Simulation summary

Q: What does LAK give for CaMgCu4Si2Se6Te2 in Cm (remark: doubtful: it includes the strain energy of another functional's geometry)?
A: The energy of mixing from MgCu2SiSe3Te and CaCu2SiSe3Te in the Cm structure is 13.57 meV/atom.